Simulation summary

When KIBr in C2/m is calculated with DFT (PBEsol) (remark: doubtful), the conventional-cell β is 109.5 deg.

When Ni₂Co₂Pd₂Si₂Ge in Pm is calculated with r2SCAN meta-GGA, the conventional-cell β is 118.0 deg, the mean bond length at the Ge site for 9-fold coordination is 2.515 angstrom and the mean bond length at the Si site for 9-fold coordination is 2.381 angstrom.